Computed values

With DFT-PBE, we obtain for BiTi8O7 [Cmmm] a d_max from Ti to its first coordination shell of 2.091 Å.
With SevenNet-0 (machine-learned potential), we obtain for SnCdSi2O6 [C2/c] a heat of formation of -2.2 eV per atom.